Calculated properties

crystal	symmetry	case	theory	remark	result
Ba2MgTe3	Pnma, No. 62	-	HSE06, with r²SCAN's spin-orbit correction	-	calculated band gap energy Eg of the photodiode material 2.06 eV
BiLa2Te	I41/amd, No. 141	-	r²SCAN+rVV10	-	mean atomic volume 35 A^3/atom
Ba7Bi3O2	I4/mmm, No. 139	-	Meep, on r²SCAN	-	wire-grid extinction ratio (ER) at λ = 365 nm 22.7 dB; wire-grid polarizer transmittance at 365 nm 67 %
ordered Ga0.5Al0.5N	Pna21, No. 33	-	HSE06 hybrid DFT	-	calculated E_gap 4.4 eV
ordered Ga0.2Al0.8Sb	Imm2, No. 44	-	r²SCAN+rVV10	-	calculated density 4.50 g/cc; decomposition energy ΔEd (compound minus competing phases) 1 meV per atom; E_coh 3.43 eV/atom
O6Ru2Y	P-31m, No. 162	-	r2SCAN meta-GGA	-	total magnetic moment per atom 0.0 Bohr magnetons per atom
BiInO8Ta2(0 1 0) slab	P-1, No. 2	-	r2SCAN meta-GGA	-	specific surface energy 0.9 J/m²
Ca6Sn2NF	Fm-3m	temperature: 300, grain: 20	Boltzmann equation in r²SCAN	-	BTE-calculated mean phonon thermal conductivity κph at 300 K using the r²SCAN functional 3.48 W/(m K); smallest eigenvalue of the κL tensor at 300 K (r2SCAN-BTE) 3.48 W/(m K); anisotropy factor κ_lat(max)/κ_lat(min) at T = 300 K from the BTE with the r2SCAN meta-GGA 1.00; mean relative phonon linewidth at 300 K (BTE, r2SCAN) 2.47 %; wave-like tunneling fraction of the lattice thermal conductivity at 300 K from the Boltzmann transport equation with r2SCAN 8.43 %; average lattice thermal conductivity at 300 K for a grain size of 20 nm (BTE, r2SCAN) 1.96 W/(m K)
CsCu3Se4Ti	P21/m, No. 11	-	r2SCAN meta-GGA	-	calculated density 5.08 g/cc; decomposition energy ΔEd (compound minus competing phases) -15 meV per atom; E_coh 3.90 eV/atom
BeP4Si2Zn	I-4, No. 82	-	r²SCAN+rVV10	-	calculated density 2.99 g/cc; decomposition energy ΔEd (compound minus competing phases) 10 meV per atom; E_coh 4.09 eV/atom
InScSe3	Cmc21, No. 36	-	r²SCAN+rVV10	-	formation enthalpy -1.3 eV/atom
MnO6Ti2Zn	R3, No. 146	-	r²SCAN+U, with HSE06's ε∞	-	highest zone-centre phonon wavenumber with the longitudinal-optical (LO) correction 797 cm^-1; maximum refractive index n over all polarization directions 2.31
GePtY2	P21/m, No. 11	-	r2SCAN meta-GGA	-	bulk modulus B0 95 GPa
Al2GeSe	P-4m2	temperature: 300	r2SCAN meta-GGA	-	lattice contribution to the thermal conductivity at 300 K, maximized over direction (Boltzmann equation, r2SCAN functional) 23.52 W/(m K); average lattice thermal conductivity κL at 300 K without isotope scattering (Boltzmann transport equation, r2SCAN) 24.22 W/(m K); four-phonon contribution to the total scattering rate of heat-carrying phonons at 300 K (BTE, r2SCAN) 8.4 %; cutoff MFP giving half of the total lattice thermal conductivity at 300 K by the BTE with the r2SCAN meta-GGA 107.4 nm; lattice thermal conductivity κa at 300 K from r2SCAN BTE calculations 23.52 W/(m K); b-axis lattice thermal conductivity at 300 K from the Boltzmann transport equation with r2SCAN 23.52 W/(m K)
O8P2SnSr(2 0 -1) slab	C2/c, No. 15	-	r2SCAN meta-GGA	-	specific surface energy 0.9 J/m²
C4GaZr3	Pm-3m, No. 221	-	r2SCAN meta-GGA	-	formation enthalpy -0.3 eV/atom
NiCu7	Fm-3m	-	r2SCAN meta-GGA	-	width of the photon-energy interval showing hyperbolic behaviour 0.00 eV; C*ab 7; CIE L* 86.4; red–green coordinate a* 0.00; b* (yellowness/blueness) 7; minimum plasma frequency over polarization directions 6.30 eV
GdO3Sc	Pnma, No. 62	-	HSE06 hybrid DFT	-	calculated E_gap 6.2 eV
Pd5Se2	C2/c, No. 15	-	r2SCAN meta-GGA	-	ħω_p (r²SCAN) 2.71 eV; line resistivity at 8 nm linewidth and 300 K (square cross-section, r2SCAN) 121.7 μΩ cm; ρph(77 K) from Ziman's formula with r2SCAN 22.31 μΩ cm; Drude relaxation time at 300 K (r2SCAN) 6.2 fs; phonon-limited (1/ρ)(dρ/dT) at T = 300 K from r2SCAN 0.345 % per K; ratio of the largest to the smallest principal resistivity calculated with r2SCAN 1.31
CdO4Sr3(2 0 1) slab	Cmmm, No. 65	-	r2SCAN meta-GGA	-	ionization energy 4.0 eV
Ca2GaGeN	P21/m, No. 11	-	r2SCAN meta-GGA	-	lattice contribution to the thermal conductivity at 300 K, maximized over direction (Boltzmann equation, r2SCAN functional) 4.53 W/(m K)
GeN2Sc3	P63/mmc, No. 194	-	HSE06 hybrid DFT	without scattering by electrons; metallic, and in good metals electrons carry most of the heat; the lattice part leaves out scattering by electrons, so may be too high	κe at 300 K (Wiedemann–Franz, r2SCAN) 22.00 W/(m K); aa component of the lattice thermal conductivity tensor at 300 K (phonon Boltzmann equation, DFT-HSE06) 9.42 W/(m K); lattice contribution to the thermal conductivity along b at 300 K (Boltzmann transport, HSE06 hybrid functional) 9.42 W/(m K); lattice thermal conductivity along the c axis at 300 K (BTE, HSE06) 6.89 W/(m K); directionally averaged lattice thermal conductivity κL of the isotopically pure crystal at 300 K from the HSE06 phonon BTE 8.84 W/(m K); κph at 300 K along the most thermally conductive direction, from the BTE at the HSE06 level 9.42 W/(m K)
SbSc4Te3(10-12) slab	P63/mmc, No. 194	-	r²SCAN+rVV10	-	specific surface energy 0.9 J/m²
ordered Mg0.75Zn0.25O	Pmn21, No. 31	-	r2SCAN meta-GGA	-	calculated density 3.56 g/cc; decomposition energy ΔEd (compound minus competing phases) 82 meV per atom; E_coh 4.80 eV/atom
Ga2GeO5(1 0 1) slab	P-1, No. 2	-	r²SCAN+rVV10	-	specific surface energy 1.3 J/m²
CdHgMg2Se4	I-42m, No. 121	-	perturbation theory (r²SCAN)	-	clamped-ion permittivity ε∞ used for AMSET transport calculations 5.8
GaLiMg2Se4	I-42m, No. 121	-	r²SCAN+rVV10	-	mean refractive index change per unit pressure 4.05 10⁻³ per GPa; max. stress optical coefficient (SOC) 19.41 per TPa; maximum M2 (longitudinal acoustic mode) 1.68 10⁻¹⁵ s³/kg; highest value of the Brillouin figure n⁷p²/(ρv) 59.0 10⁻⁹ m² s/kg
GeSb3Se6	R3, No. 146	-	r²SCAN, from the Fermi surface	-	average plasma frequency 1.59 eV
chalcopyrite As2SiZn	I-42d, No. 122	-	r²SCAN, at 300 K with vibrations	-	phonon-corrected volume V at 300 K from the r2SCAN meta-GGA 21.63 A^3/atom
ordered Ga0.5Al0.5Bi	R3m, No. 160	-	Boltzmann equation in r²SCAN+rVV10	-	wave-like tunneling fraction of the lattice thermal conductivity at 300 K from the Boltzmann transport equation with r2SCAN 0.21 %; mean relative phonon linewidth at 300 K (BTE, r2SCAN) 0.52 %
Hg2In2Sr	I4/mmm, No. 139	-	Meep, on r²SCAN	-	wire-grid extinction ratio (ER) at λ = 365 nm 27.8 dB; wire-grid polarizer transmittance at 365 nm 70 %
Zn2SiO4-III	Pnma	temperature: 900, bands: hse06, doping: 19	Boltzmann transport with scattering in proportion to the density of states (r²SCAN's bands fitted to HSE06's, with spin-orbit coupling)	-	Seebeck coefficient at 900 K and an electron concentration of 10¹⁹ cm⁻³ (scattering rate proportional to the DOS) -271 μV/K; Seebeck coefficient at 900 K and a hole concentration of 10¹⁹ cm⁻³ (scattering rate proportional to the DOS) 520 μV/K